pre-reaction complex for the gas-phase abstraction reaction Al(CH3)2Cl + Br → Al(CH2)(CH3)Cl + HBr, spin-1/2 state | ωB97X-D3(BJ) | entropy difference ΔS vs. free reactants (298 K, 1 bar): -103.0 J/(mol K) | Al···Br separation in the additional bonding contact between the reactants: 2.26 Å | Al–Br Mayer BO (additional inter-reactant bond): 1.12 | Hirshfeld charge of the first reactant fragment: 0.21 e | total spin population on the atoms of the first reactant: 0.96
the reactant complex of the gas-phase insertion AlH(CH3)2 + SiHCl → Al(SiH2Cl)(CH3)2, singlet | ωB97X-D3(BJ) | entropy difference ΔS vs. free reactants (298 K, 1 bar): -182.5 J/(mol K) | Al···H separation in the additional bonding contact between the reactants: 1.73 Å | Al–H Mayer BO (additional inter-reactant bond): 0.42 | C···Si separation in the additional bonding contact between the reactants: 2.04 Å | C–Si Mayer BO (additional inter-reactant bond): 0.77 | Hirshfeld charge of the first reactant fragment: 0.13 e
post-reactive complex for InF3 + SiCl(CH3)3 → InClF2 + SiF(CH3)3 (ligand exchange, gas phase), 2S+1 = 1 | ωB97X-D3(BJ) | entropy difference ΔS vs. free reactants (298 K, 1 bar): -143.9 J/(mol K) | Hirshfeld charge of the first reactant fragment: -0.11 e
initial complex formed between Ga(C2H5)2(NH2) and NH3 in the gas phase before protolytic cleavage to Ga(C2H5)(NH2)2 and C2H6, 2S+1 = 1 | ωB97X-D3(BJ) | entropy difference ΔS vs. free reactants (298 K, 1 bar): -127.9 J/(mol K) | Hirshfeld charge of the first reactant fragment: -0.24 e
the reactant complex of the gas-phase abstraction Hf(N(CH3)2)4 + CH3 → Hf(CH3NCH2)(N(CH3)2)3 + CH4, doublet | ωB97X-D3(BJ) | entropy difference ΔS vs. free reactants (298 K, 1 bar): -105.4 J/(mol K) | Hirshfeld charge of the first reactant fragment: -0.02 e | total spin population on the atoms of the first reactant: 0.05
initial complex formed between Ta(CH3O)2F3 and CH3OH in the gas phase before protolytic cleavage to Ta(CH3O)3F2 and HF, 2S+1 = 1 | ωB97X-D3(BJ) | entropy difference ΔS vs. free reactants (298 K, 1 bar): -163.2 J/(mol K) | Hirshfeld charge of the first reactant fragment: -0.23 e
intermediate in the gas-phase ligand-exchange reaction WHF5 + BH3 → WH2F4 + BH2F, singlet, with both the reactant and the product bonds | ωB97X-D3(BJ) | entropy difference ΔS vs. free reactants (298 K, 1 bar): -163.1 J/(mol K) | W···B separation in the additional bonding contact between the reactants: 2.53 Å | W–B Mayer BO (additional inter-reactant bond): 0.25 | Hirshfeld charge of the first reactant fragment: 0.05 e
reactant-side complex in the gas-phase protolytic ligand exchange AlH(CH3)2 + CH3CH(CH3)OH → Al(CH3CH(CH3)O)(CH3)2 + H2, 2S+1 = 1 | ωB97X-D3(BJ) | entropy difference ΔS vs. free reactants (298 K, 1 bar): -174.6 J/(mol K) | Hirshfeld charge of the first reactant fragment: -0.31 e
the reactant complex of the gas-phase ligand exchange TaH3Cl2 + SiH4 → TaH4Cl + SiH3Cl, singlet | ωB97X-D3(BJ) | entropy difference ΔS vs. free reactants (298 K, 1 bar): -132.2 J/(mol K) | Ta···Si separation in the additional bonding contact between the reactants: 3.19 Å | Ta–Si Mayer BO (additional inter-reactant bond): 0.19 | Hirshfeld charge of the first reactant fragment: -0.08 e
reactant complex of the gas-phase insertion MoH2(EtCp)2 + SiF2 → MoH(SiHF2)(EtCp)2, 2S+1 = 1 | ωB97X-D3(BJ) | entropy difference ΔS vs. free reactants (298 K, 1 bar): -172.6 J/(mol K) | Hirshfeld charge of the first reactant fragment: 0.32 e
the reactant complex of the gas-phase ligand exchange MoOCl3 + Al(C2H5)3 → MoO(C2H5)Cl2 + Al(C2H5)2Cl, doublet | ωB97X-D3(BJ) | entropy difference ΔS vs. free reactants (298 K, 1 bar): -192.3 J/(mol K) | Mo···H separation in the additional bonding contact between the reactants: 2.19 Å | Mo–H Mayer BO (additional inter-reactant bond): 0.12 | O···Al separation in the additional bonding contact between the reactants: 2.11 Å | O–Al Mayer BO (additional inter-reactant bond): 0.28 | Hirshfeld charge of the first reactant fragment: 0.13 e
the reactant complex of the gas-phase addition Mo((CH3)3CN)2(N(CH3)2)2 + BH3 → MoH(BH2NC(CH3)3)((CH3)3CN)(N(CH3)2)2, singlet | ωB97X-D3(BJ) | entropy difference ΔS vs. free reactants (298 K, 1 bar): -175.0 J/(mol K) | Mo···B separation in the additional bonding contact between the reactants: 2.55 Å | Mo–B Mayer BO (additional inter-reactant bond): 0.16 | N···B separation in the additional bonding contact between the reactants: 1.56 Å | N–B Mayer BO (additional inter-reactant bond): 0.74 | Hirshfeld charge of the first reactant fragment: 0.29 e